First-principles data

| crystal | space group | theory | result |
|---|---|---|---|
| orthorhombic CaMnO3 | Pnma | r2SCAN | MFP below which phonons contribute 50% of κ_lat at room temperature (r²SCAN, BTE) 38.7 nm; 4-phonon to total scattering rate ratio for heat-carrying modes (phonon BTE, r2SCAN, 300 K) 6.8 % |
| cubic Pt2Te | Fm-3m | r2SCAN+rVV10 | E_f 0.17 eV/atom |